Computed values

magnesium monoxide (MgO), Pb at the Mg position, in its lowest form at each charge by DD-r2SCAN (remark: not checked against measurements) -> defect relaxation volume for q = 0 20.1 Å3, biaxial strain coefficient of the formation energy, (001) plane, tensile strain positive, charge state q = 0 -318 meV/%, ∂E<sub>form</sub>/∂ε for [110] uniaxial loading with free lateral relaxation, tensile strain positive, charge 0 -149 meV/%
m-hafnium(IV) oxide, O vacancy adjacent to S at the O position, in the lowest form on its migration path by GGA-PBEsol (remark: a rival form or path lies close; not checked against measurements) -> trace of the relaxation volume tensor for q = +2, E<sub>F</sub> at the VBM 7.5 Å3, charge-state +2 relaxation volume, Fermi level pinned to the conduction band edge 10.5 Å3